Computed values

Within HISS, a (100)-oriented slab of CuGa2AsTe2 (about 10 Å thick, orientation given in the ordered crystal's axes, with phosphorus in place of the outermost arsenic) is found to have an electron affinity (EA) of 4.04 eV. Within PBEsol+SOC, a neutral native Rh interstitial in zirconium rhodium arsenide ZrRhAs (space group F-43m, #216) (calculated in a cell of 24 atoms) (remark: doubtful) is found to have a calculated maximum bandgap in the neighbourhood of the Fermi energy of 0.330 eV. Within HSE, a neutral N interstitial in Nb5B2As (space group Fmmm) (32-atom cell, from the pure elements) (remark: doubtful: it includes the strain energy of another functional's geometry) is found to have an E_f of -0.06 eV. Within r²SCAN, a neutral interstitial N atom in Ba-Au-Zn compound BaAu11Zn (space group P-1, #2) (26-atom cell, chemical potentials of the pure elements) is found to have an E_f of 2.58 eV. Within HSE, a (11-20) slab of MgCd2STe2 (space group P3m1, #156) (11.0 Å thin film) is found to have a mean nearest-neighbour (NN) spacing of 2.638 Å, a slab thickness d between the centres of the outermost atoms of 9.751 Å and a min. internuclear distance of 2.465 Å. A (0 1 0) slab of yttrium copper oxide Y2Cu2O5 (space group C2/m, #12) (3.9 Å thin film) was studied in HISS (remark: doubtful: this k-mesh is coarse for a metal), where its electron affinity (EA) equals 4.64 eV. Within GGA-PBEsol, a neutral native Cd interstitial in ordered Cd0.25Zn0.75O (space group P21, #4) (32-atom cell, chemical potentials of the pure elements) is found to have an E_f of 1.72 eV. A neutral native O interstitial in MgZrGe2O7 (space group C2, #5) (calculated in a cell of 33 atoms) was studied in TASK, where its total spin magnetic moment of the cell equals 2 μ_B and its largest single-site spin moment (m_max) equals 1.268 μ_B.